1. CsCuTe in P-6m2, hexagonal: PET-OMat-S (machine-learned potential) elastic constant C44 10.85 GPa, Poisson's ratio (Hill average) 0.238, longitudinal speed of sound in a polycrystal 2.967 km/s, transverse speed of sound in a polycrystal 1.740 km/s, elastic Debye temperature 176.7 K
2. F8MgNbO2V in Cm, monoclinic: r²SCAN+D3(BJ) lowest optical phonon at the zone centre (negative if imaginary) 42.51 cm⁻¹
3. AlAsPTl in R3m, rhombohedral: SG4 elastic constant C33 118.3 GPa, elastic constant C44 26.66 GPa, Poisson's ratio (Hill average) 0.292, longitudinal speed of sound in a polycrystal 4.308 km/s, transverse speed of sound in a polycrystal 2.335 km/s, elastic Debye temperature 266.3 K
4. LiH3N3C3O3Cl in R3m, rhombohedral: DFT (r2SCAN) (remark: without LO-TO splitting) highest zone-center phonon frequency 3214 cm⁻¹
5. SrCa3Zn6Ga2 in R3m: r²SCAN+SOC formation energy -0.3 eV per atom
6. AlSiS in R-3m, at 1 GPa: TM computed smallest direct gap 1.717 eV
7. RuAg in P3m1: r²SCAN-L net magnetic moment 0.2 μB per atom
8. Na2GeSeTe in P21/m: SevenNet-0 (machine-learned potential) volume 30 Å³ per atom